First-principles data

In2CdTi2Zr (space group I4/mmm)
functional: GGA-PBEsol
lowest optical-branch frequency at the BZ center (negative for an imaginary mode): 75.51 1/cm

Cu2ZnSiTe4 (space group I-4)
functional: GGA-PBEsol
lowest optical-branch frequency at the BZ center (negative for an imaginary mode): 54.25 1/cm

In2Se (space group P-3m1), -1.5% biaxial strain parallel to (11-20)
functional: HSEsol
lowest optical-branch frequency at the BZ center (negative for an imaginary mode): 83.26 1/cm

AlWO4 (space group Cmmm), -1% biaxial strain parallel to (001)
functional: PET-OMAD-S (machine-learned potential)
lowest optical-branch frequency at the BZ center (negative for an imaginary mode): 178.5 1/cm

Ni4PdW (space group F-43m)
functional: PET-OMat-S (machine-learned potential)
lowest optical-branch frequency at the BZ center (negative for an imaginary mode): 80.79 1/cm

Bi2ZnCaBa (space group Cmc2_1), +1% biaxial strain parallel to (001)
functional: vdW-DF3-opt2
lowest optical-branch frequency at the BZ center (negative for an imaginary mode): 37.29 1/cm

PdNb5 (space group Cmmm), +2% biaxial strain parallel to (010)
functional: GGA-PBEsol
lowest optical-branch frequency at the BZ center (negative for an imaginary mode): 102.0 1/cm

ZnBeS2 (space group P-4m2), uniaxial [001] strain of +3%
functional: GGA-PBEsol
lowest optical-branch frequency at the BZ center (negative for an imaginary mode): 143.6 1/cm
average lattice thermal conductivity at 300 K: 27.69 W/(m·K)
phonon thermal conductivity perpendicular to the c-axis at 300 K: 31.10 W/(m·K)
κph ∥ c at 300 K: 20.86 W/(m·K)
average κL at 300 K (isotopically pure): 30.69 W/(m·K)